{"formula": "Cs3NaHg2F8", "sg": "P-3m1, #164", "xc": "r2SCAN with spin–orbit coupling", "r²SCAN energy gap with spin-orbit interaction [eV]": 3.30}
{"formula": "CdZn2Te3", "sg": "Cc, #9", "xc": "r2SCAN with spin–orbit coupling", "r²SCAN energy gap with spin-orbit interaction [eV]": 1.33}
{"formula": "Cs2KAu3Bi2", "sg": "R-3m, #166", "xc": "r2SCAN with spin–orbit coupling", "r²SCAN energy gap with spin-orbit interaction [eV]": 1.10}
{"formula": "KPaO2S", "sg": "P4mm, #99", "xc": "r2SCAN with spin–orbit coupling", "r²SCAN energy gap with spin-orbit interaction [eV]": 2.10}